First-principles data

Crystal  Space group  Case  Functional  Remark  Result
CoPt2Ni  I4/mmm  -  DFT-PBEsol  without LO-TO splitting  top optical phonon 242 cm⁻¹
SrMgSi  Pnma  -  PBEsol+D3(BJ)  -  calculated gap between filled and empty levels 0.099 eV
(110) NbV2Mo surface  P4/mmm  slab thickness = 6.5 Å  HSE12  doubtful: it includes the strain energy of another functional's geometry  surface energy 2.81 J/m²
Ca2Y3LuO8  Cm  -  DFT (r2SCAN)  -  volume 14.0 Å³ per atom
BeCd2SeTe2  Imm2  -  DFT-PBEsol  -  mean electron mass 0.10 electron masses
GaAl4PSb4  Imm2  (100) surface, 4.3 Å film  HISS  -  calculated smallest direct gap 2.400 eV
(11-20) HfTi3Bi2P2 surface  P3m1  slab thickness = 3.7 Å  DFT (r2SCAN)  -  surface energy 0.99 J/m²
CdZn5O6  Cm  -  DFT (LDA)  -  calculated band gap 0.39 eV
W2MoVO8  -  (010)-oriented film, about 10 Å thick, orientation given in the ordered crystal's axes, with sulfur in place of the outermost oxygen  DFT-PBEsol  doubtful: the cells may be in different spin or electronic states, so their differences needn't come from the stated change  net moment 0.02 μB per atom
MnNi3Ga2  P-3m1  -  DFT (r2SCAN)  -  lowest optical phonon at the zone centre (negative if imaginary) 86.24 cm⁻¹
(100) AgGaTe2 surface  P21/c  slab thickness = 7.6 Å  r2SCAN+rVV10  -  surface energy 0.23 J/m²
Fe2NiP  P1  -  vdW-DF2  -  density of states within about 0.4 eV of the Fermi level 0.840 states/eV per atom; spin polarisation near the Fermi level -22.53 %; largest spin moment on one atom 2.168 μB